Simulation summary

Crystal & System & Method & Remark & Energy of the crystal that it was cut from relative to the bulk monoclinic (P21/c) phase [meV per cation] \\
\hline
free-standing (101) slab of polar orthorhombic (Pca21) HfO$_{2}$ with 8 cation layers & top and bottom surfaces each with 3 adsorbed HCl per 36 Å² cell, polar direction c & r²SCAN on r²SCAN+rVV10 geometries & not checked against measurements & 61.7 \\
unsupported 6-cation-layer ZrO$_{2}$ (100) slab cleaved from the cubic Fm-3m phase & each surface carrying 1 added H$_{2}$O per 26 Å² & one-shot HSE06 on r²SCAN+rVV10 orbitals and geometries & not checked against measurements & 174.4 \\